Simulation summary

## SnInAg (Amm2), (010) face, 3.5 Å slab
DFT (PBE) results
density of states N(E) averaged over approximately EF ± 0.2 eV: 0.623 states/eV per atom

## marcasite-type RuAs2 (Pnnm), Sn substituting for As, 1 in 16
DFT (PBE) results
remark: doubtful: it includes the strain energy of another functional's geometry
ΔE_sub: 1.15 eV

## Cd8SeSTe6 (Cm)
DFT (PBEsol) results
average volume per atom: 32.1 Å3/atom

## Li6Sb2SeS5 (P1)
DFT (PBEsol) results
hole conductivity effective mass (directional harmonic mean): 1.021 m_0
excess enthalpy over a mechanical mixture of R-3 Li3SbS3 and R-3 Li3SbSe3: 2.511 meV atom⁻¹